When Ag in place of one Si atom 4.4 Å below the Si-terminated tetragonal MoSi2(112) surface is calculated with BEEF-vdW on rescaled rev-vdW-DF2 geometries (remark: the same calculation in rev-vdW-DF2 missed its lab check on pure metals), the substitutional formation energy E_form (Ag supplied by solid silver, Si removed to solid silicon) is 3.21 eV.
When Rh in place of one Ti atom 4.7 Å below the Si-terminated C54-TiSi2(111) surface (axes a < b < c) is calculated with BEEF-vdW on rescaled rev-vdW-DF2 geometries (remark: the same calculation in rev-vdW-DF2 missed its lab check on pure metals; the clean surface is partly reconstructed), the substitutional formation energy E_form (Rh supplied by solid rhodium, Ti removed to solid titanium) is 0.74 eV.
We ran rev-vdW-DF2 on the Ti_Mo substitutional defect in the outermost plane of the stepped Mo(321) facet (remark: this method missed its lab check on pure metals) and found that its substitutional formation energy E_form (Ti supplied by solid titanium, Mo removed to solid molybdenum) is -0.92 eV and its segregation energy E_seg with respect to the same type of site at a depth of 4.0 Å (negative if this site is favoured) is -0.07 eV.